First-principles data

CsGaP2 in Cmme, no. 67 / AMSET without the carriers' screening of phonons (r2SCAN's bands fitted to HSE06's, with spin-orbit coupling) / Fröhlich scattering fraction for holes in the impurity-free crystal at 900 K 90 % / p-type power factor anisotropy at 900 K (AMSET, best-axis peak over worst-axis value at the same doping) 201.9 / p-type PF_max (AMSET, best axis, 900 K) 23.8 μW/(cm K²) / AMSET-predicted p-type electrical conductivity at a carrier density of 10¹⁹ cm⁻³ and T = 900 K 6 S/cm / μh (p = 10¹⁹ cm⁻³, 900 K, AMSET) 4 cm²/(V s)
La3Au3BiSb3 in C2, no. 5 / AMSET without the carriers' screening of phonons (r2SCAN's bands fitted to HSE06's, with spin-orbit coupling) / Fröhlich scattering fraction for holes in the impurity-free crystal at 900 K 95 % / p-type power factor anisotropy at 900 K (AMSET, best-axis peak over worst-axis value at the same doping) 1.0 / p-type PF_max (AMSET, best axis, 900 K) 32.7 μW/(cm K²) / AMSET-predicted p-type electrical conductivity at a carrier density of 10¹⁹ cm⁻³ and T = 900 K 36 S/cm / μh (p = 10¹⁹ cm⁻³, 900 K, AMSET) 17 cm²/(V s)